{"compound": "Ag2Se3Si", "space_group": "P2_1/c", "system": "Si self-interstitial", "method": "DFT-HSE06", "transition level above valence band (+2/0) [eV]": 0.69, "transition level below conduction band (+2/0) [eV]": 1.00, "transition level above valence band (0/-1) [eV]": 1.51, "transition level below conduction band (0/-1) [eV]": 0.17}
{"compound": "monoclinic O2Zr", "system": "substitutional N on the O site", "method": "DFT-r2SCAN", "metastable transition level above valence band (+4/+3) [eV]": 0.79, "metastable transition level above valence band (+3/+2) [eV]": 0.56, "metastable transition level above valence band (+2/+1) [eV]": 1.24, "metastable transition level above valence band (+1/0) [eV]": 1.06, "metastable transition level above valence band (0/-1) [eV]": 0.86}
{"compound": "Ba2Ga6O11", "space_group": "Pnnm", "system": "substitutional F on the O site, 8h site at (0.18, 0.55, 0.16)", "method": "r2SCAN with HSE06 band edges", "transition level above valence band (+1/-1) [eV]": 4.14, "transition level below conduction band (+1/-1) [eV]": 0.39}
{"compound": "marcasite FeTe2", "space_group": "Pnnm", "system": "self-trapped hole (STH)", "method": "DFT-r2SCAN", "remark": "no self-trapped carrier was found", "trapping energy [eV]": 0.00}